DFT results

Task: estimate the PBEsol result for Li6Zr2Pt4Cd3 (#139) (wavelength: 633, thickness: 10).
Answer: ⟨σ_abs⟩/V over the 400–700 nm band for a small sphere in H₂O 24.9 μm² per μm³, ⟨σ_abs⟩/V over the 700–1350 nm band for a small sphere in H₂O 4.7 μm² per μm³ and mean interband contribution to Im ε between 800 and 2500 nm 37.3

Q: What does r²SCAN give for MgCu2-type ZrV2?
A: The ⟨σ_abs⟩/V over the 400–700 nm band for a small sphere in H₂O is 11.3 μm² per μm³.

Task: estimate the PBEsol result for Li2PtSn (#216) (wavelength: 633, thickness: 10).
Answer: ⟨σ_abs⟩/V over the 400–700 nm band for a small sphere in H₂O 44.2 μm² per μm³, ⟨σ_abs⟩/V over the 700–1350 nm band for a small sphere in H₂O 1.9 μm² per μm³ and mean interband contribution to Im ε between 800 and 2500 nm 16.3

Task: estimate the r²SCAN result for TiTaMo3S10 (#8) (wavelength: 633, thickness: 10).
Answer: ⟨σ_abs⟩/V over the 400–700 nm band for a small sphere in H₂O 5.2 μm² per μm³, ⟨σ_abs⟩/V over the 700–1350 nm band for a small sphere in H₂O 3.2 μm² per μm³ and mean interband contribution to Im ε between 800 and 2500 nm 7.7

Q: What does r²SCAN give for HgCd2 (#139) (wavelength: 886, thickness: 10)?
A: The ⟨σ_abs⟩/V over the 400–700 nm band for a small sphere in H₂O is 7.3 μm² per μm³, the ⟨σ_abs⟩/V over the 700–1350 nm band for a small sphere in H₂O is 2.6 μm² per μm³ and the mean interband contribution to Im ε between 800 and 2500 nm is 34.8.

Task: estimate the PBEsol result for Mg8Mo5Pd7 (#123) (wavelength: 633, thickness: 10).
Answer: ⟨σ_abs⟩/V over the 400–700 nm band for a small sphere in H₂O 18.0 μm² per μm³, ⟨σ_abs⟩/V over the 700–1350 nm band for a small sphere in H₂O 3.9 μm² per μm³ and mean interband contribution to Im ε between 800 and 2500 nm 44.1

Task: estimate the PBEsol result for SrPd2Ga2 (I4/mmm) (wavelength: 633, thickness: 10).
Answer: ⟨σ_abs⟩/V over the 400–700 nm band for a small sphere in H₂O 34.4 μm² per μm³, ⟨σ_abs⟩/V over the 700–1350 nm band for a small sphere in H₂O 4.3 μm² per μm³ and mean interband contribution to Im ε between 800 and 2500 nm 29.1

Q: What does PBEsol give for LiHf2Rh3 (#164) (wavelength: 633, thickness: 10)?
A: The ⟨σ_abs⟩/V over the 400–700 nm band for a small sphere in H₂O is 15.3 μm² per μm³, the ⟨σ_abs⟩/V over the 700–1350 nm band for a small sphere in H₂O is 5.8 μm² per μm³ and the mean interband contribution to Im ε between 800 and 2500 nm is 35.9.

Task: estimate the PBEsol result for Sc2TiN3 (#164) (wavelength: 633, thickness: 10).
Answer: ⟨σ_abs⟩/V over the 400–700 nm band for a small sphere in H₂O 13.4 μm² per μm³, ⟨σ_abs⟩/V over the 700–1350 nm band for a small sphere in H₂O 16.9 μm² per μm³ and mean interband contribution to Im ε between 800 and 2500 nm 12.1

Q: What does PBEsol give for SrPd2Si2 (#129) (wavelength: 633, thickness: 10)?
A: The ⟨σ_abs⟩/V over the 400–700 nm band for a small sphere in H₂O is 35.9 μm² per μm³, the ⟨σ_abs⟩/V over the 700–1350 nm band for a small sphere in H₂O is 4.1 μm² per μm³ and the mean interband contribution to Im ε between 800 and 2500 nm is 40.5.

Task: estimate the PBEsol result for MgZr2S4 (P2/m) (wavelength: 633, thickness: 10).
Answer: ⟨σ_abs⟩/V over the 400–700 nm band for a small sphere in H₂O 14.4 μm² per μm³, ⟨σ_abs⟩/V over the 700–1350 nm band for a small sphere in H₂O 16.0 μm² per μm³ and mean interband contribution to Im ε between 800 and 2500 nm 4.5

Q: What does r²SCAN give for NaRuO2 (#12)?
A: The ⟨σ_abs⟩/V over the 400–700 nm band for a small sphere in H₂O is 5.3 μm² per μm³.

Task: estimate the PBEsol result for Pt8Si (#65) (wavelength: 633, thickness: 10).
Answer: ⟨σ_abs⟩/V over the 400–700 nm band for a small sphere in H₂O 15.3 μm² per μm³, ⟨σ_abs⟩/V over the 700–1350 nm band for a small sphere in H₂O 3.0 μm² per μm³ and mean interband contribution to Im ε between 800 and 2500 nm 51.2

Task: estimate the PBEsol result for MgPd2Cd2 (I4/mmm) (wavelength: 633, thickness: 10).
Answer: ⟨σ_abs⟩/V over the 400–700 nm band for a small sphere in H₂O 29.2 μm² per μm³, ⟨σ_abs⟩/V over the 700–1350 nm band for a small sphere in H₂O 2.5 μm² per μm³ and mean interband contribution to Im ε between 800 and 2500 nm 21.6

Task: estimate the PBEsol result for LiAl2 (#139) (wavelength: 633, thickness: 10).
Answer: ⟨σ_abs⟩/V over the 400–700 nm band for a small sphere in H₂O 4.6 μm² per μm³, ⟨σ_abs⟩/V over the 700–1350 nm band for a small sphere in H₂O 3.3 μm² per μm³ and mean interband contribution to Im ε between 800 and 2500 nm 25.3

Task: estimate the PBEsol result for LiMgIr (#194) (wavelength: 633, thickness: 10).
Answer: ⟨σ_abs⟩/V over the 400–700 nm band for a small sphere in H₂O 19.3 μm² per μm³, ⟨σ_abs⟩/V over the 700–1350 nm band for a small sphere in H₂O 5.0 μm² per μm³ and mean interband contribution to Im ε between 800 and 2500 nm 22.6